formula & theory & remark & result \\
\hline
tetragonal yttrium disilicide (101) on top of monoclinic zirconia (110) & r2SCAN+rVV10 & this method failed a lab check: work of separation & work per unit area to separate the interface into two free surfaces 1.50 J/m2 \\
YZn (100) on top of protactinium (101), lattice match 3 & r2SCAN+rVV10 & - & work per unit area to separate the interface into two free surfaces 2.64 J/m2; d_min (film–substrate) 2.79 Å; V_CPD 0.807 eV \\